At the PBEsol on HSE06 geometries level, F(O)–V(Mg) in magnesium oxide (#225) (charge +2, spin 3/2, about C2v symmetry, nucleus: O with 5 Mg at 2.14 to 2.25 Å, with the most spin, mean of 2 alike) (remark: HSE06, which gave the structure, may spread the hole too far) shows an isotropic ¹⁷O hyperfine coupling a of -7.49 MHz, an axial ¹⁷O hyperfine coupling b (A∥ = a + 2b) of -21.5 MHz, a quadrupole coupling eQVzz/h of ¹⁷O of -7.45 MHz and a net spin on the atom (in its Voronoi cell) of 0.482 electrons.
According to DD-PBE0 on HSE06 geometries, the point defect Os(Ti) in tetragonal STO (#140) (charge +3, spin 1/2, about C1 symmetry, nucleus: O with 1 Os at 1.82 Å, 1 Ti at 2.21 Å and 2 Sr at 2.75 to 2.80 Å, 1.82 Å from the atom with the most spin) (remark: some of the distortion may be the host's own) has an isotropic ¹⁷O hyperfine coupling a of 1.42 MHz, an axial ¹⁷O hyperfine coupling b (A∥ = a + 2b) of -1.95 MHz, a quadrupole coupling eQVzz/h of ¹⁷O of -1.32 MHz and a net spin on the atom (in its Voronoi cell) of -0.021 electrons.
At the PBEsol on HSE06 geometries level, Ba(Hf)–Ta(Hf) in monoclinic hafnia (charge -2, spin 1/2, about C1 symmetry, nucleus: O with 1 Ta at 2.06 Å and 2 Hf at 2.08 to 2.14 Å, 2.06 Å from the atom with the most spin) shows an isotropic ¹⁷O hyperfine coupling a of 3.52 MHz, an axial ¹⁷O hyperfine coupling b (A∥ = a + 2b) of -3.05 MHz, a quadrupole coupling eQVzz/h of ¹⁷O of 1.77 MHz and a net spin on the atom (in its Voronoi cell) of 0.037 electrons.
According to r2SCAN on HSE06 geometries, Si(Zr)–O(i) in m-zirconium dioxide (charge -1, spin 1/2, about C1 symmetry, nucleus: O with 3 Zr at 2.01 to 2.16 Å and 1 O at 2.29 Å, 2.29 Å from the atom with the most spin) (remark: this charge is never the stable one; in a test radical the isotropic part was over 25% off the all-electron value) has an isotropic ¹⁷O hyperfine coupling a of -7.17 MHz and an axial ¹⁷O hyperfine coupling b (A∥ = a + 2b) of -6.41 MHz.